Calculated properties

NbWGe2Si2 in C2/m, (100) surface, 4.1 Å film
functional: r²SCAN
D(E) averaged from about 0.2 eV below to about 0.2 eV above EF: 0.722 states/eV per atom

MgCaBa3 (001) surface in Cmcm, 9.3 Å film
functional: HSEsol
D(E) averaged from about 0.2 eV below to about 0.2 eV above EF: 1.193 states/eV per atom

Ti3W4 in R-3m, (0001) surface, 6.3 Å film
functional: WC
D(E) averaged from about 0.2 eV below to about 0.2 eV above EF: 1.431 states/eV per atom

Rh5Ge3, (100) film, about 14 Å thick, with Pd for the outermost Rh
functional: PBEsol
D(E) averaged from about 0.2 eV below to about 0.2 eV above EF: 0.584 states/eV per atom

AlRu2P (100) surface in Cmcm, 7.7 Å film
functional: PBEsol
remark: doubtful
D(E) averaged from about 0.2 eV below to about 0.2 eV above EF: 0.473 states/eV per atom

NiAgAl2 in P4/mmm, (110) surface, 10.2 Å film
functional: r²SCAN
remark: doubtful
D(E) averaged from about 0.2 eV below to about 0.2 eV above EF: 0.324 states/eV per atom

ZnPtSr2 in P21/m
functional: HISS
D(E) averaged from about 0.2 eV below to about 0.2 eV above EF: 0.426 states/eV per atom

AlGa4In in C2/m
functional: WC
remark: doubtful
D(E) averaged from about 0.2 eV below to about 0.2 eV above EF: 0.392 states/eV per atom

AlInZr2 in I-4m2
functional: HSE06
D(E) averaged from about 0.2 eV below to about 0.2 eV above EF: 0.312 states/eV per atom
average band velocity magnitude at EF: 4.183 10⁵ m/s

NiHfP (010) surface in Pnma, 5.5 Å film
functional: TM
D(E) averaged from about 0.2 eV below to about 0.2 eV above EF: 0.812 states/eV per atom

Rh5ZrSc4 (110) surface in P4/mmm, 9.1 Å film
functional: HSE06
remark: doubtful
D(E) averaged from about 0.2 eV below to about 0.2 eV above EF: 0.452 states/eV per atom

Ag4RhSc5 (101) surface in P4/mmm, 9.7 Å film
functional: r²SCAN
D(E) averaged from about 0.2 eV below to about 0.2 eV above EF: 0.838 states/eV per atom

Pt2AuTe3 in P-3m1, (0001) surface, 10.2 Å film
functional: SOGGA
D(E) averaged from about 0.2 eV below to about 0.2 eV above EF: 0.322 states/eV per atom

TaTi2Si6 in C222
functional: HSE06
D(E) averaged from about 0.2 eV below to about 0.2 eV above EF: 0.231 states/eV per atom

InFeSc2 in P4/mmm
functional: LDA
D(E) averaged from about 0.2 eV below to about 0.2 eV above EF: 0.435 states/eV per atom
average band velocity magnitude at EF: 4.197 10⁵ m/s

Ga4ZnMg5 in P4/mmm
functional: r²SCAN
D(E) averaged from about 0.2 eV below to about 0.2 eV above EF: 0.311 states/eV per atom